First-principles data

Crystal & System & Theory & WF [eV] \\
\hline
NiCuIn$_{4}$ & (101) film, slab thickness ca. 7 Å, Miller indices {111} in the underlying cubic lattice, Au substitution at the outermost In positions & HSE06 & 4.79 \\